GGA-PBEsol predicts that the band of the O-H stretch of OH bonded to Ga and In (one mode per cell) at the reacting site after the step O-HfCl3* + H2O → O-HfCl2(OH)* + HCl (earlier: HfCl4 binds at O-H and loses Cl as HCl) on a-InGaZnO₄ surface at a coverage of 6.9 OH/nm² (cell area 1.2 nm²) (remark: such values missed their lab check in r2SCAN+rVV10; one small patch, and a learned potential made the glass; other bonds also changed, which the equation doesn't show; the product may have lower forms) has a harm. freq. of 3641 cm-1.

r2SCAN on HSE06 geometries gives Co on the Ti site (Co_{Ti}) in rutile (TiO₂) (charge -2, spin 3/2, about D2h symmetry, nucleus: O with 3 Ti at 1.95 to 1.97 Å, 4.53 Å from the atom with the most spin, mean of 2 alike) an eQV_zz/h at the ¹⁷O nucleus of 1.24 MHz and a ∫(ρ↑ − ρ↓) dV over the atom's Voronoi cell of 0.002 electrons.